Within rev-vdW-DF2, RbGeCl3 (rubidium germanium trichloride) in R3c is found to have a net magnetic moment μ of 0.00 μ_B/atom. Cs3NiO4 in Imm2 was studied in r2SCAN+rVV10, where its net magnetic moment μ equals 0.00 μ_B/atom. AgBi2AuSe4 in C2/c was studied in r2SCAN+rVV10, where its net magnetic moment μ equals 0.00 μ_B/atom. Within hybrid DFT (HSE06), LiYZnO3 in P3m1 is found to have a net magnetic moment μ of 0.00 μ_B/atom. Within r2SCAN+rVV10, ordered KBa0.5Sr0.5Sb in P-6m2 is found to have a net magnetic moment μ of 0.00 μ_B/atom. Within DFT (r2SCAN), ordered Mg0.75Zn0.25O in Pm-3m is found to have a net magnetic moment μ of 0.00 μ_B/atom. Rb2BiO3 in Cm was studied in DFT (r2SCAN), where its net magnetic moment μ equals 0.00 μ_B/atom. HfTi2Nb4P in Cmcm was studied in DFT (r2SCAN), where its net magnetic moment μ equals 0.00 μ_B/atom. HfTiO4 in I41/a was studied in DFT (PBE), where its net magnetic moment μ equals 0.00 μ_B/atom. NaAg2TaS4 in I-42m was studied in r2SCAN+rVV10, where its net magnetic moment μ equals 0.00 μ_B/atom. Within r2SCAN+rVV10, Ni2TiS3 in P-3m1 (remark: the magnetic order is undecided) is found to have a net magnetic moment μ of 0.00 μ_B/atom. SrSO3 (strontium sulphite) in P21/m was studied in DFT (PBE), where its net magnetic moment μ equals 0.00 μ_B/atom. Within DFT (r2SCAN), Na2La2SnGe in Pmm2 is found to have a net magnetic moment μ of 0.00 μ_B/atom. WO2 (tungsten(IV) oxide) in P21 was studied in DFT (r2SCAN), where its net magnetic moment μ equals 0.00 μ_B/atom. Zn(OH)2·2H2O in C2 was studied in r2SCAN+rVV10, where its net magnetic moment μ equals 0.00 μ_B/atom. Rb2AuRhBr6 in Fm-3m was studied in HSEsol, where its net magnetic moment μ equals 0.00 μ_B/atom. Within DFT (r2SCAN), Na3Cr2H9 in P-3m1 is found to have a net magnetic moment μ of 0.00 μ_B/atom. Within DFT (r2SCAN), Hg2RhTaO6 in R32 is found to have a net magnetic moment μ of 0.00 μ_B/atom. Within HSEsol, ordered Cs2ZnTe0.5S1.5 in Pmc21 is found to have a net magnetic moment μ of 0.00 μ_B/atom. Cs2AcSe2 in R-3m was studied in r2SCAN+rVV10, where its net magnetic moment μ equals 0.00 μ_B/atom. CsSn2IrS6 in P-31m was studied in DFT (PBE), where its net magnetic moment μ equals 0.00 μ_B/atom. LiO3 in P42/ncm was studied in DFT (r2SCAN) (remark: the magnetic order is undecided), where its net magnetic moment μ equals 0.00 μ_B/atom. Within DFT (r2SCAN), NbF3 in Ibam is found to have a net magnetic moment μ of 0.00 μ_B/atom. GdAg4Zn in F-43m was studied in DFT (r2SCAN), where its net magnetic moment μ equals 0.00 μ_B/atom. Li4CaEuSi2 in R-3m was studied in r2SCAN+rVV10, where its net magnetic moment μ equals 0.88 μ_B/atom. ordered Ba0.5Sr0.5Fe2O4 in P31m was studied in DFT (r2SCAN), where its net magnetic moment μ equals 0.00 μ_B/atom. Within r2SCAN+rVV10, Cs4Sn3Br12 in P4/m is found to have a net magnetic moment μ of 0.00 μ_B/atom. RbRhF3 in Pm-3m was studied in DFT (r2SCAN), where its net magnetic moment μ equals 0.20 μ_B/atom. Within DFT (r2SCAN), RbAgSiP2 in Fmmm is found to have a net magnetic moment μ of 0.00 μ_B/atom. Within DFT (r2SCAN), ZrV2Be2B2 in Cmmm is found to have a net magnetic moment μ of 0.00 μ_B/atom. Co2N (dicobalt nitride) in Pnnm was studied in DFT (PBEsol), where its net magnetic moment μ equals 0.00 μ_B/atom. Ba2HgSb2 in Cmc21 was studied in DFT (r2SCAN), where its net magnetic moment μ equals 0.00 μ_B/atom.